First-principles data

Compound & Symmetry & Method & Remark & Cell volume per atom [Å3/atom] \\
\hline
Sr3HfMn2O9 & P4/mmm & PBEsol & not the ground state & 11.9 \\